At the r2SCAN level, the Sn_{In}–N_{O} complex in IGZO in P2/m (Ga and Zn ordered in rows, charge 0, on the O site with 1 Ga at 1.94 Å and 3 In at 2.21 to 2.23 Å and the In site with 6 O at 2.17 to 2.23 Å) (remark: such values missed their lab check, which had only other elements) shows an initial-state In 3d core-level binding-energy shift relative to the perfect crystal, averaged over 2 atoms 2.6 Å from the defect center of -0.12 eV, a Ga 2p binding energy shift relative to defect-free bulk in the initial-state approximation (single atom 2.6 Å from the defect centre) of -0.18 eV, an initial-state In 3d core-level binding-energy shift relative to the perfect crystal, averaged over 2 atoms 3.5 Å from the defect center of 0.11 eV and an initial-state In 3d core-level binding-energy shift relative to the perfect crystal, averaged over 2 atoms 4.2 Å from the defect center of 0.15 eV.
At the r2SCAN level, Si on In's site next to interstitial O in bixbyite In2O3 in Ia-3 (charge +1, on the In site with 6 O at 2.13 to 2.23 Å) (remark: such values missed their lab check, which had only other elements) shows an In 3d binding energy shift from the defect-free crystal in the initial-state approximation, for one atom 3.3 Å from the defect centre (lower value of 2 site types at this distance) of 0.25 eV, an initial-state chemical shift of the indium 3d binding energy, referenced to the perfect lattice, for the atom with the higher value of 2 distinct kinds lying 3.3 Å from the centre of the defect of 0.47 eV, an In 3d EB(defective) − EB(pristine), initial state only, single atom, 3rd highest value of 3 kinds of site at 3.4 Å from the defect centre of 0.35 eV, an initial-state In 3d core-level binding-energy shift relative to the perfect crystal, averaged over 2 atoms 3.4 Å from the defect center (2nd highest value among 3 site types at that distance) of 0.52 eV, an indium 3d initial-state core-level shift (CLS) in binding energy with respect to the pristine crystal, for the one atom with the highest value among 3 inequivalent types 3.4 Å from the center of the defect of 0.55 eV and an In 3d binding energy shift relative to defect-free bulk in the initial-state approximation (single atom 3.8 Å from the defect centre) of 0.62 eV.